Calculated properties

crystal, space group, theory, remark, formation energy [eV atom⁻¹], experimental value
PdK2O3, #12, r²SCAN+D3(BJ)-ATM, -, -1.07, -
CuNb2, #69, SevenNet-0 (machine-learned potential), -, 0.11, -
MgWO4, Cmcm, optPBE-vdW, -, -2.63, "MgWO4 (P2/c): formation enthalpy -345.2 kcal/mol, or -2.495 eV/atom (298 K)"
Ag2AcBSe2S2, #5, r²SCAN, -, -0.95, -
GaIn4As3P2, R3m, TPSS, doubtful: it includes the strain energy of another functional's geometry, -0.20, -
SrLa2Cu, P4mm, HSE06, doubtful: it includes the strain energy of another functional's geometry, 0.05, -
HfPdIn2, P4/mmm, HSE06, doubtful: it includes the strain energy of another functional's geometry, -0.50, -
AlNbTi, #194, HSE06, -, -0.40, -
ScInB2Sb4, #121, PBEsol, -, 0.22, -
hexagonal TaB2, -, RPA@r²SCAN, -, -0.67, "formation enthalpy -209.2 kJ/mol (hexagonal, 298 K)"
MoHfB4, #191, HSE06, doubtful: it includes the strain energy of another functional's geometry, -0.68, -
In2Te3, #109, LDA, doubtful: it includes the strain energy of another functional's geometry, -0.20, "In2Te3 (cubic, F-43m): formation enthalpy -191 kJ/mol"
NbZn2Si, P4/mmm, optB88-vdW, doubtful: it includes the strain energy of another functional's geometry, -0.07, -
ordered Al2Se0.5S2.5, #8, r²SCAN+D3(BJ), -, -1.25, -
CuY2Ca, #123, vdW-DF2, -, -0.09, -
SrPtGa2, R-3m, PBEsol, -, -0.68, -